Compound; Symmetry; Case; Functional; Remark; Result
gaseous Ru(MeCp)⁺; -; singlet, cation of: (methylcyclopentadienyl)ruthenium; ωB97X-D3(BJ); -; "shortest distance from the central ruthenium atom to a ligand carbon atom 2.087 Å; maximum centre-to-ligand Ru–C distance 2.099 Å"
baddeleyite (zirconium(IV) oxide); -; As replacing Zr, charge -1, no free-carrier scattering, averaged over directions; r²SCAN + T-matrix and Boltzmann transport; "this method missed its lab check on dopants that give free carriers; the defect's scattering is probably a little low; the host's anharmonic force constants fit less well than usual"; defect concentration for a 10% reduction in lattice thermal conductivity at room temperature 1.1e+20 per cm³
SiO2 on Si3N4; -; "N atom (bonded to 3 Si at 1.71 to 1.76 Å; 1.8 Å from the defect's centre; 2.2 Å into the amorphous Si3N4 from the interface) at a Si dangling bond (backed by two N and one O) (charge +1; 1.9 Å into the amorphous Si3N4 from the interface) in a stack"; HSE06 hybrid DFT; one small model of the interface; ground-state N partial charge from intrinsic atomic orbitals -1.10 e
hydroxylated α-Al2O3(0001) slab bearing 15.3 bridging OH per square nanometer of surface; -; band of the O-H stretch of hydrogen-bonded OH bonded to two Al (2 modes per cell) at the reacting site before the step O-H* + HfI4 → O-HfI3* + HI, 1.4 nm² cell; rev-vdW-DF2; -; average bond length for the stretching mode 0.986 Å
InGaZnO4 with an amorphous structure; -; "O atom (bonded to 1 Ga and 3 Zn; 3.41 Å from the defect) at interstitial H (charge -1; as a hydroxyl; nearest metals Zn at 2.3 Å, Ga at 2.4 Å, Zn at 2.6 Å, Ga at 2.7 Å and Zn at 2.7 Å)"; r2SCAN meta-GGA; "not checked against measurements; a learned potential made the glass; the structure isn't a minimum in HSE06; it may ionize in a larger cell; metals trap two of the electrons, and in HSE06 such forms are almost never as stable as charge +1; includes a lasting rearrangement of the glass; without the cell's charged background, about 0.2 eV higher per unit of positive charge; with the core hole its sign may differ"; "initial-state ΔBE(O 1s) vs. the O mean in the defect-free film 0.06 eV; defect-induced initial-state shift in the O 1s binding energy of the same atom -0.21 eV"
shorted capacitor of polar (Pca21) Hf0.5Zr0.5O2 (001) on W(110) and under Mo(110); -; 8 cation planes thick, ordered alloy, bcc W and bcc Mo strained to fit the film, abrupt single-domain model, polarization counted from cubic fluorite, polarized away from the top interface; r²SCAN+rVV10; "the same calculation in HSE06 missed its lab check; sensitive to the k-mesh"; "conduction-band offset from the electrode Fermi level (P away from the interface) 1.68 eV; electron Schottky barrier height with polarization pointing toward the interface 1.89 eV; φBp at the interface where P points from the electrode into the film 2.93 eV; hole barrier Φh at the interface with positive bound polarization charge 2.73 eV"
tetragonal Hf0.5Zr0.5O2 (P42/nmc) whose cation sites are 6.25% Al and 3.12% Si and whose O sites are 1.56% vacant for charge compensation; -; stress-free, one quasi-random Zr15Hf14Al2SiO63 cell; HSE06 on r²SCAN+rVV10 geometries; "not checked against measurements; the polar phase is strongly distorted; the tetragonal cell is distorted, and is tetragonal only on average"; "top of the occupied states relative to that of the polar Pca2_1 phase, anion-aligned 0.07 eV; CBM position referenced to the CBM of the polar Pca21 phase, using anion alignment 0.48 eV"
beta-trisilicon tetranitride; -; Se replacing N, on the N site with 3 Si neighbours at a mean 1.73 Å, net spin 0 μB at charge +1 and 1 μB at charge 0, in a metastable form at charge +1; DD-r²SCAN; "one charge is never the lowest (negative U); one vibration describes it poorly; such barriers missed their lab check, and real ones can be far lower"; classical thermal barrier for hole capture from the 1D configuration-coordinate model, starting charge state 0 1.07 eV
Cu adatom on the terminating Al layer of the C2/m CuAl(11-1) slab; -; top atoms shifted to the lowest form found in the cut's own cell, cell with β = 125°; r²SCAN + transition-state theory with r²SCAN vibrations; "this method missed its lab check on pure metals' adatoms; another, rearranged cut of this plane is lower; this form of the face wouldn't be stable in equilibrium"; "lg D_defect (D in cm²/s, 300 °C, along [1-10]) -10.7; common logarithm of the surface mass-transport product δD (cm³/s) for diffusion along [1-10] in stoichiometric material at 100 °C -29.0; common logarithm of the surface mass-transport product δD (cm³/s) for diffusion along [1-10] in stoichiometric material at 300 °C -22.4; common logarithm of the surface mass-transport product δD (cm³/s) for diffusion along [1-10] in stoichiometric material at 400 °C -20.5"
isolated neutral Li–Na diatomic system; -; lowest electronic state found, relative to the separate atoms; scalar-relativistic MP2; not checked against measurements; "interaction potential at an internuclear distance of 2 Å 0.319 eV; interaction potential at an internuclear distance of 2.2 Å -0.119 eV; interaction potential at an internuclear distance of 2.4 Å -0.399 eV"
cubic Li2PdGa; F-43m, cubic; averaged over orientations, single crystal with fully diffuse surfaces; r²SCAN + SOC + a Boltzmann size-effect model; "not checked against measurements; its bulk resistivity comes from a calculation that missed its lab check"; "ρ(295 K) of a square wire, w = h = 5 nm 24.7 uOhm cm; ρ(295 K) of a square wire, w = h = 10 nm 16.6 uOhm cm; ρ(295 K) of a square wire, w = h = 20 nm 12.5 uOhm cm; ρ(295 K) of a square wire, w = h = 50 nm 10.1 uOhm cm"
near-interfacial V_O defect with one S atom added, a-HfO2 on a-In2O3; -; 1.0 Å into the amorphous HfO2 from interface 1; r2SCAN meta-GGA; "one site in one model; one charge is only metastable; the same calculation in HSE06 missed its lab check"; "+2/+1 CTL referenced to the VBM of amorphous In2O3 1.95 eV; +2/0 CTL referenced to the VBM of amorphous In2O3 1.20 eV"
the reaction Ru(chd)* → Ru* + chd* on Ru(0001); -; chd: 1,3-cyclohexadiene; RPBE//rev-vdW-DF2; this method puts whole depositions too far uphill; ΔE_rxn (species adsorbed separately) 0.55 eV
bis(hexafluoroacetylacetonato)palladium adsorbed on bare Cu(111); -; coverage 0.67 per nm², intact; vdW-DF2; the same calculation in r2SCAN+rVV10 missed its lab check; E_slab+ads − E_slab − E_ads,free -0.87 eV
reaction Co(iPr-dad)2* → Co(CH3CH(CH3)NCHCNCH(CH3)CH3)(iPr-dad)* + H* on Si-terminated CoSi2(111); -; iPr-dad: 1,4-diisopropyl-1,4-diazabutadiene; harmonic transition-state theory on RPBE//rev-vdW-DF2; close to its periodic image, so may depend on the cell's size; log10 kb (s⁻¹ per site, unit coverages) at 300 °C -3.6
B-ditantalum pentoxide; -; Cr interstitial; r²SCAN with HSE06 band edges; "a lower state may be missing; less sure for a partly filled d or f shell; an unsure finite-size correction; the host's gap is unsure"; "trap level Et − Ev (5+/4+) 1.06 eV; trap depth Ec − Et (5+/4+) 3.68 eV; trap level Et − Ev (4+/3+) 1.50 eV; trap depth Ec − Et (4+/3+) 3.24 eV"